Calculated properties

Compound  Theory  Hole barrier from CuScO₂ into BaSnO₃ [eV]  Electron barrier from BaSnO₃ into CuScO₂ [eV]
hexagonal CuScO₂(112̄2)/cubic BaSnO₃(100) stack, fit 2  r2SCAN+rVV10 with HSE06 band edges  0.717  1.78